First-principles data

According to r2SCAN, Ba on In's site in zinc-blende InP (space group F-43m) (charge -1) (remark: rough, as an atom is too loosely held to be harmonic; its structure depends on the supercell's size) has a Ba–P bond-stretching force constant (4 nearest P neighbours) of 4.8 eV/Å².